HfZrS3Se (space group Pm, monoclinic) by r2SCAN+D3(BJ) (remark: without LO-TO splitting) → highest phonon wavenumber at q = 0 (without LO–TO splitting) 320 1/cm